PrCuSb2 (space group P4/nmm), (100)-oriented surface, 6.5 Å thick by MACE-MPA-0 (machine-learned potential) => surface energy 0.77 J/m²
SrIrGe3 (space group Fmm2) by r²SCAN => density of states within about 0.4 eV of the Fermi level 0.356 states/eV per atom
Ni8SnAs2 (space group P-1), (001)-oriented surface, 18.0 Å thick by GGA-PBEsol => density of states within about 0.2 eV of the Fermi level 0.736 states/eV per atom
V3Co2Ga2 (space group R-3m), Ta(V) (next to 4 Co, 6 Ga and 4 V), 1 of 12 replaced by PBEsol+DMFT => largest lasting moment of a d shell in the paramagnet 0.504 μB, largest instantaneous moment of a d shell 1.907 μB